r²SCAN+rVV10 run on Ga6GeAs4Se5 (C2, No. 5) finished: magnetic moment per atom = 0.00 μ_B/atom
HSE06 run on Pb2HfO6 (Pnnm) finished: magnetic moment per atom = 0.00 μ_B/atom
r²SCAN run on rock-salt yttrium antimonide finished: magnetic moment per atom = 0.00 μ_B/atom
r²SCAN+rVV10 run on ScHf2Ti3CuTe2 (Amm2, No. 38) finished: magnetic moment per atom = 0.00 μ_B/atom
r²SCAN run on Hf2TaAl (Cmcm, No. 63) finished: magnetic moment per atom = 0.00 μ_B/atom
r²SCAN+rVV10 run on Ga3GeTe2 (R3m, No. 160) finished: magnetic moment per atom = 0.00 μ_B/atom
r²SCAN run on MgSnSbAs (I2_12_12_1, No. 24) finished: magnetic moment per atom = 0.00 μ_B/atom
HSE06+D3 run on AlSe (P63/mmc) finished: magnetic moment per atom = 0.00 μ_B/atom
r²SCAN run on Ti3B3N (Cmcm, No. 63) finished: magnetic moment per atom = 0.00 μ_B/atom
r²SCAN+U run on Zr2W2O7 (Fd-3m, No. 227) finished: magnetic moment per atom = 0.00 μ_B/atom
r²SCAN+rVV10 run on CaY3BiSe3 (Pm-3m) finished: magnetic moment per atom = 0.00 μ_B/atom
r²SCAN run on ScInSe2 (R-3m, No. 166) finished: magnetic moment per atom = 0.00 μ_B/atom
r²SCAN+rVV10 run on Na2BaS4 (I4/mcm, No. 140) finished: magnetic moment per atom = 0.00 μ_B/atom
r²SCAN run on ScNi (Pm-3m) finished: magnetic moment per atom = 0.00 μ_B/atom
r²SCAN+rVV10 run on CdGa2GeAs4 (P222_1, No. 17) finished: magnetic moment per atom = 0.00 μ_B/atom
r²SCAN run on ScNbC2 (P6_3/mmc, No. 194) finished: magnetic moment per atom = 0.00 μ_B/atom